Calculations on YAgIn2 (P4/mmm) with DFT-r2SCAN yield a ħω_p of 5.80 eV, a r.m.s. Fermi speed of 7.22 ×10⁵ m/s, a product of electrical resistivity ρ and carrier mean free path λ of 11.4 ×10⁻¹⁶ Ω m², a lowest Drude plasma frequency of 5.20 eV, a max. plasma freq. of 6.08 eV and a best-axis ρλ of 10.4 ×10⁻¹⁶ Ω m². With DFT-r2SCAN, we obtain for BaCa (Pmma, No. 51) a ħω_p of 1.55 eV, a r.m.s. Fermi speed of 2.62 ×10⁵ m/s, a product of electrical resistivity ρ and carrier mean free path λ of 60.8 ×10⁻¹⁶ Ω m², a lowest Drude plasma frequency of 1.09 eV, a max. plasma freq. of 2.04 eV and a best-axis ρλ of 38.3 ×10⁻¹⁶ Ω m². Calculations on cesium graphite (P6222, No. 180) with DFT-r2SCAN yield a ħω_p of 3.83 eV, a r.m.s. Fermi speed of 6.60 ×10⁵ m/s, a product of electrical resistivity ρ and carrier mean free path λ of 23.9 ×10⁻¹⁶ Ω m², a lowest Drude plasma frequency of 0.68 eV, a max. plasma freq. of 4.67 eV and a best-axis ρλ of 16.3 ×10⁻¹⁶ Ω m². Measurements on CsC8 (phase not stated) find a plasma energy of 2 eV (single crystal, along c, approximate, effective Drude value, E parallel to c, polarized optical reflectance). With DFT-r2SCAN, we obtain for CuGa (C2/m, No. 12) a ħω_p of 6.89 eV, a r.m.s. Fermi speed of 10.4 ×10⁵ m/s, a product of electrical resistivity ρ and carrier mean free path λ of 11.4 ×10⁻¹⁶ Ω m², a lowest Drude plasma frequency of 6.17 eV, a max. plasma freq. of 7.48 eV and a best-axis ρλ of 9.97 ×10⁻¹⁶ Ω m². With DFT-r2SCAN, we obtain for Zr10RhSb5 (I422, No. 97) a ħω_p of 2.04 eV, a r.m.s. Fermi speed of 2.32 ×10⁵ m/s, a product of electrical resistivity ρ and carrier mean free path λ of 30.9 ×10⁻¹⁶ Ω m², a lowest Drude plasma frequency of 1.36 eV, a max. plasma freq. of 2.95 eV and a best-axis ρλ of 16.4 ×10⁻¹⁶ Ω m². Calculations on La2MgSn (Fm-3m) with DFT-r2SCAN yield a ħω_p of 3.32 eV, a r.m.s. Fermi speed of 4.49 ×10⁵ m/s and a product of electrical resistivity ρ and carrier mean free path λ of 22.9 ×10⁻¹⁶ Ω m². With DFT-r2SCAN, we obtain for EuFe2B6 (Immm, No. 71) a ħω_p of 1.94 eV, a r.m.s. Fermi speed of 2.38 ×10⁵ m/s, a product of electrical resistivity ρ and carrier mean free path λ of 34.1 ×10⁻¹⁶ Ω m², a lowest Drude plasma frequency of 1.75 eV, a max. plasma freq. of 2.07 eV and a best-axis ρλ of 32.3 ×10⁻¹⁶ Ω m². With r²SCAN+rVV10, we obtain for In3AlTe4 (Pmn21, No. 31) a ħω_p of 2.34 eV, a r.m.s. Fermi speed of 5.19 ×10⁵ m/s, a product of electrical resistivity ρ and carrier mean free path λ of 53.2 ×10⁻¹⁶ Ω m², a lowest Drude plasma frequency of 1.59 eV, a max. plasma freq. of 3.36 eV and a best-axis ρλ of 34.8 ×10⁻¹⁶ Ω m². With DFT-r2SCAN, we obtain for YMgZn5 (Pnma, No. 62) a ħω_p of 3.52 eV, a r.m.s. Fermi speed of 4.88 ×10⁵ m/s, a product of electrical resistivity ρ and carrier mean free path λ of 20.8 ×10⁻¹⁶ Ω m², a lowest Drude plasma frequency of 3.24 eV, a max. plasma freq. of 3.88 eV and a best-axis ρλ of 17.8 ×10⁻¹⁶ Ω m². Calculations on EuCu4Ga (Cmmm) with DFT-r2SCAN yield a ħω_p of 4.93 eV, a r.m.s. Fermi speed of 5.04 ×10⁵ m/s, a product of electrical resistivity ρ and carrier mean free path λ of 10.9 ×10⁻¹⁶ Ω m², a lowest Drude plasma frequency of 3.94 eV, a max. plasma freq. of 5.75 eV and a best-axis ρλ of 8.46 ×10⁻¹⁶ Ω m². Calculations on NiPdCuGa (F-43m, No. 216) with DFT-r2SCAN yield a ħω_p of 6.55 eV, a r.m.s. Fermi speed of 6.37 ×10⁵ m/s and a product of electrical resistivity ρ and carrier mean free path λ of 7.74 ×10⁻¹⁶ Ω m². Calculations on Y2PdPt3Al4 (P-4m2, No. 115) with DFT-r2SCAN yield a ħω_p of 4.30 eV, a r.m.s. Fermi speed of 4.25 ×10⁵ m/s, a product of electrical resistivity ρ and carrier mean free path λ of 12.7 ×10⁻¹⁶ Ω m², a lowest Drude plasma frequency of 2.88 eV, a max. plasma freq. of 4.86 eV and a best-axis ρλ of 9.95 ×10⁻¹⁶ Ω m².